DFT results

Within SevenNet-0 (machine-learned potential), CuPt-ordered Ga0.5Al0.5As (remark: without LO-TO splitting) is found to have a highest zone-center phonon frequency of 293 cm-1.
Within LDA (VWN)+SOC, NiAs-type AuSn (under 2 GPa) is found to have a calculated band gap of 0.0 eV. Experiment gives AuSn (B8_1, P63/mmc) at ambient pressure a band gap of 0 eV (a metal, no gap).
Within DFT-PBE, half-Heusler GeHfPt in F-43m (remark: without LO-TO splitting) is found to have a highest zone-center phonon frequency of 177 cm-1.
Co3Fe4Ni in Cmmm ((001) biaxial strain, ε = -1.5%) was studied in DFT-r2SCAN, where its calculated band gap equals 0.0 eV.
HfVNbN3 in Imm2 (at 16 GPa) was studied in DFT-PBEsol, where its density of states within about 0.2 eV of the Fermi level equals 0.472 states/eV per atom.
CdSeTeZn in Pm ((001) biaxial strain, ε = +2%) was studied in DFT-PBE, where its volume equals 30 Å³/atom.
Within DFT-PBE, Mn2SSe in C222 (+3.38% shear strain between [001] and [100]) is found to have a net magnetic moment of 0.0 μB/atom.
O7Pb3Zr2 in I4/mmm (under 6 GPa) was studied in DFT-r2SCAN, where its change in volume equals -3.682 %.